First-principles data

With r2SCAN, we obtain for Sn2La3BiPb2O12 (#146) (remark: doubtful: it includes the strain energy of another functional's geometry) an energy of mixing from SnBi2PbO6 and SnLa2PbO6 in the R3 structure of 7.194 meV/atom.